Calculated properties

LAK on r2SCAN geometries run on InGaZnO4 (amorphous), O atom (bonded to 2 In and 2 Ga; to 1 In and 2 Ga without the defect; 3.42 Å from the defect) at interstitial H (charge -1; as a hydroxyl; nearest metals Ga at 2.4 Å, In at 2.6 Å, Ga at 2.7 Å, Zn at 2.8 Å and In at 3.3 Å) (remark: such values missed their lab check; a learned potential made the glass; it may ionize in a larger cell; metals trap two of the electrons, and in HSE06 such forms are almost never as stable as charge +1) finished: quadrupole coupling C_Q of ¹⁷O = -3.72 MHz